First-principles data

r2SCAN ΔSCF on r2SCAN+rVV10 geometries predicts that a surface Al atom (bonded to 5 O; 3.0 Å below the adsorbate-free surface's top heavy atom) beside reacted InMe3 (split into C2H6In (on O) and CH3 (on Al)) on bare amorphous Al2O3 (coverage 0.90 per nm²) (remark: its lab check passed, but had no case like this; one small patch, and a learned potential made the glass; other products may be lower) has a core-level Al 2p3/2 binding-energy shift (relative to the substrate's own line) of 0.02 eV, an initial-state part of the Al 2p3/2 shift (relative to the substrate's own line) of 0.01 eV and a final-state (screening) part of the Al 2p3/2 shift (relative to the substrate's own line) of 0.01 eV.
r2SCAN ΔSCF on r2SCAN+rVV10 geometries predicts that an Al atom (bonded to 3 Cl, and to 2 N of the surface) of intact adsorbed AlCl3 on AlN (10-10) face with all top aluminum sites singly occupied by NH2 and all top nitrogen sites singly occupied by hydrogen (at a coverage of 1.08/nm²) (remark: not checked against measurements) has a core-level Al 2p3/2 binding-energy shift (relative to Al bonded to 3 Cl in gaseous AlCl3) of -4.20 eV, an initial-state part of the Al 2p3/2 shift (relative to Al bonded to 3 Cl in gaseous AlCl3) of -2.85 eV and a final-state (screening) part of the Al 2p3/2 shift (relative to Al bonded to 3 Cl in gaseous AlCl3) of -1.35 eV.